Simulation summary

We ran r2SCAN on the Sr-Ni-Ga compound SrNiGa3 [I4mm] and found that its lattice constant a is 4.292 Å and its lattice constant c is 10.37 Å.

When Y substituting for K in KCu4S3 [P4/mmm] (1 in 4) is calculated with r2SCAN, the lattice constant a is 3.814 Å, the lattice constant c is 9.271 Å, the mean distance from the doped site to its 20 nearest neighbours is 3.560 Å and the change in volume per atom is -2.735 %.